DFT-PBE run on α-NiS(11-20) surface, 3.4 Å film finished: density of states within about 0.4 eV of the Fermi level = 1.045 states/eV per atom
DFT (LDA) run on ZrNbF6 (zirconium niobium fluoride) (#225), neutral F vacancy (VF), 32-atom cell (remark: doubtful) finished: density of states within about 0.4 eV of the Fermi level = 0.879 states/eV per atom